DFT results

## an O vacancy near the interface of Al-doped HfO2/SiO2 on Si(001), 0.8 Å into the amorphous SiO2 from interface 2, the first interface of SiO2 with HfO2, total charge +1, reaction: among the atoms of Si-H-Si, a step that breaks Si-H, O-Si and Hf-O and forms Si-Si, O-Hf, O-Hf, O-H, O-Hf and O-Al
r²SCAN + transition-state theory with a kT/h prefactor results
remark: one path at one site in one model; a more direct path may be much lower; the products have a lower arrangement; not checked against measurements
log10 of the zero-point-corrected reverse rate per second (at 125 °C): -3.8
log10 of the zero-point-corrected reverse rate per second (at 400 °C): 3.2

## O vacancy near the interface of amorphous HfO2 on single-layer WSe2, 6.3 Å into the amorphous HfO2 from interface 1, total charge 0, reaction: among the atoms of the O vacancy + H2, a step that breaks Hf-O, Hf-O, Hf-O and Hf-H and forms Hf-H and Hf-O
HSE06+D3(BJ) + transition-state theory with a kT/h prefactor results
remark: one path at one site in one model; a more direct path may be much lower; not checked against measurements
log10 of the zero-point-corrected reverse rate per second (at 125 °C): 9.2
log10 of the zero-point-corrected reverse rate per second (at 400 °C): 11.0

## dangling bond of O3≡Si• type near the SiO2/Si0.75Ge0.25(110) interface (Si0.75Ge0.25 strained to Si), 4.3 Å into the amorphous SiO2 from interface 2, total charge 0, reaction: Si• + H2S → Si-SH + H
LC-ωPBE + transition-state theory with a kT/h prefactor results
remark: one path at one site in one model; the bonds that change differ from those named; only one step of a longer route, starting from an intermediate; not checked against measurements
log10 of the zero-point-corrected reverse rate per second (at 125 °C): 3.2
log10 of the zero-point-corrected reverse rate per second (at 400 °C): 7.4

## near-interface As dangling bond back-bonded to one Al, one Ga and one In in Al2O3/As-terminated In0.5Ga0.5As(001), 1.1 Å into the In0.5Ga0.5As from interface 1, the upper As-terminated (001) face of In0.5Ga0.5As against Al2O3, total charge 0, reaction: As-H + H′2 → As-H′ + HH′
RPBE + transition-state theory with a kT/h prefactor results
remark: one path at one site in one model; an end point may not be fully relaxed; more than one step, with one saddle converged; the path dips below its end; not checked against measurements
log10 of the zero-point-corrected reverse rate per second (at 125 °C): 7.3
log10 of the zero-point-corrected reverse rate per second (at 400 °C): 9.8

## a Si dangling bond (backed by three Si) near the interface of Si2N2O on Si(001), 1.0 Å into the Si from interface 2, total charge 0, reaction: Si• + H2O → Si-OH + H
r²SCAN+rVV10 + transition-state theory with a kT/h prefactor results
remark: one path at one site in one model; the bonds that change differ from those named; the released atom ends up bonded, not free; not checked against measurements
log10 of the zero-point-corrected reverse rate per second (at 125 °C): -1.2
log10 of the zero-point-corrected reverse rate per second (at 400 °C): 4.8